r²SCAN gives the (11-20) surface of WSiC2 (R3m) (9.3 Å film) (remark: doubtful: it includes the strain energy of another functional's geometry) a surface energy of 2.1 J/m². GGA-PBE gives the (010) surface of ZrHfO4 (Pmmn) (7.1 Å film) (remark: doubtful: it includes the strain energy of another functional's geometry) a surface energy of 0.9 J/m².